Calculated properties

formula; symmetry; system; theory; remark; result; expt.
InPbClI2; Cmcm; sheet, 2 layers; rVV10; -; electron affinity (EA) 3.44 eV; -
TiCu3; P63/mmc; Mn substituting for Cu, 1 in 18; DFT (PBEsol); -; substitutional energy -0.35 eV; -
Ta₂Pt₃S₂Se₈; C2/m; isolated sheet, 2-layer; rVV10; -; energy of cleavage 0.50 J m-2; -
Cu2CdGeSeS3; Cm; -; r2SCAN meta-GGA; -; ΔEf -0.50 eV atom⁻¹; -
intermetallic SrAu₂In; P6₃/mmc; (10-10) surface plane, 8.3 Å thick; WC; doubtful: it includes the strain energy of another functional's geometry; surface energy γ 1.09 J m-2; -
intermetallic YbCu₄Cd; F-43m; neutral Yb-on-Cd antisite defect (Yb(Cd)), 24 atoms per supercell, pure elements as reference; DFT-LDA; doubtful: it includes the strain energy of another functional's geometry; E_f -0.60 eV; -
Cs2KMoF6; Fm-3m; neutral F vacancy, 30-atom cell, from the pure elements; r2SCAN meta-GGA; -; E_f 5.81 eV; -
LaSi₂TaO₈; I-4; O-site N (N(O)) (site 2 of 2), 1 out of 32; HSE06 hybrid DFT; doubtful: the cells may differ in a second way, such as a distortion that only some of them made, so their differences needn't come from the stated change; "theoretical widest gap in the density of states around EF 2.752 eV; theoretical electronic gap between occupied and empty levels 2.752 eV"; -
WSb₂S; C2/m; (010) surface plane, 4.8 Å thick; DFT (PBEsol); -; surface energy γ 0.97 J m-2; -
intermetallic Sc₄InAl; -; slab model of the (11-20) surface, approx. thickness 7 Å, Ge instead of the outermost Al; vdW-DF3-opt2; -; theoretical band gap 0.00 eV; -
KBaSb (potassium barium antimonide); P6₃/mmc; (11-20) surface plane, 11.9 Å thick; DFT-LDA; doubtful: it includes the strain energy of another functional's geometry; surface energy γ 0.50 J m-2; -
Zr₂Si (dizirconium silicide); P-62m; -; r2SCAN meta-GGA; -; "a-axis length 7.382 Å; c 3.782 Å; mass per unit volume 5.876 g/cm3; mean nearest-neighbor separation 2.787 Å; shortest interatomic contact 2.675 Å"; Zr2Si (C16, I4/mcm): density 6 g/cm³
L12 TaRh3; Pm-3m; (111) surface, 13.3 Å film; optB88-vdW; -; density of states within about 0.2 eV of the Fermi energy 0.805 states/eV per atom; -
cadmoselite (cadmium(II) selenide); -; Cd-site Be (Be(Cd)), 25% Be doping; r2SCAN meta-GGA; -; "theoretical widest gap in the density of states around EF 1.340 eV; theoretical electronic gap between occupied and empty levels 1.340 eV"; undoped CdSe (P63mc): band gap 1.8 eV (295 K)
In₄NP₂As; Cm; (010) surface plane, 4.0 Å thick; r2SCAN+rVV10; -; electron affinity (EA) 3.67 eV; -
Cs₂Pd₂CoS₄ (cesium palladium cobalt sulfide); Fmmm; neutral Cs monovacancy (V(Cs)), 36 atoms per supercell, pure elements as reference; r2SCAN meta-GGA; -; E_f 2.46 eV; -
Sc3NiAl3Si2; P-62m; (10-10) surface, 17.0 Å film; HSE06 hybrid DFT; -; WF 3.39 eV; -
intermetallic Co₂ZnSn₄; R-3m; neutral Zn-on-Sn antisite defect (Zn(Sn)) (9-fold site), 28 atoms per supercell, pure elements as reference; r2SCAN meta-GGA; -; E_f 0.59 eV; -
ScNbSi; P4/nmm; (100) surface, 9.6 Å film; optB86b-vdW; doubtful: it includes the strain energy of another functional's geometry; surface energy γ 2.20 J m-2; -
La₄BiAs₂ (lanthanum bismuth arsenide); P2₁/m; As-site Al (Al(As)), 1 out of 8; HISS; -; density of states within about 0.4 eV of the Fermi energy 0.602 states/eV per atom; -
intermetallic BaMgAu₂Zn; I-4m2; (100) surface plane, 4.3 Å thick; PET-OMAD-S (machine-learned potential); -; surface energy γ 0.70 J m-2; -
MgRhSb (magnesium rhodium antimonide); F-43m; Mg-site Sn (Sn(Mg)), 1 out of 8; r2SCAN meta-GGA; -; "a-axis length 6.225 Å; average distance from the dopant site to its 4 nearest neighbors 2.624 Å; volumetric strain based on volume per atom 1.124 %"; -
WGaSe4; C2/m; -; DFT-LDA; -; ΔEf -0.34 eV atom⁻¹; -
Ca₂PdZn₄Si₃ (calcium palladium zinc silicide); P-4m2; Ca-site Na (Na(Ca)), 1 out of 8; r2SCAN+SOC; doubtful: it includes the strain energy of another functional's geometry; substitutional energy 1.64 eV; -
Ta₂Mo₂CN₃; P3m1; neutral Mo monovacancy (V(Mo)) (next to 6 N), 32-atom host supercell; r2SCAN meta-GGA; -; "average outward displacement of the defect's nearest neighbors 0.021 Å; max. displacement of host atoms 0.158 Å"; -
KNaS (potassium sodium sulfide); Pnma; S-site Br (Br(S)), 1 out of 8; HSE06 hybrid DFT; -; "theoretical widest gap in the density of states around EF 3.090 eV; theoretical electronic gap between occupied and empty levels 0.000 eV"; -
stannite-type CuMn₂InSe₄; -; Mn-site Cr (Cr(Mn)), 1 out of 8; r2SCAN+rVV10; -; "total magnetic moment per cell 1 μ_B; largest atomic spin magnetic moment 4.340 μ_B"; -
Nb₄AlGeC₂; P-6m2; (11-20) surface plane, 6.3 Å thick; HSE06 hybrid DFT; doubtful; density of states within about 0.2 eV of the Fermi energy 0.314 states/eV per atom; -
Eu2O2S; P-3m1; (10-11) surface, 5.9 Å film; r2SCAN meta-GGA; -; surface energy γ 1.36 J m-2; -
Cs₂AgCuBr₃Cl₃; Fmm2; -; SevenNet-l3i5 (machine-learned potential); -; bulk modulus B 14 GPa; -
Cu₂HfS₃ (copper hafnium sulfide); P2₁/m; (010) surface plane, 5.5 Å thick; HISS; -; ionization potential (IP) 6.03 eV; -
Sr₂SeBr₂; -; Br-site S (S(Br)) in a sheet, 1 out of 14; r2SCAN+D3(BJ); doubtful; electron affinity (EA) 6.11 eV; -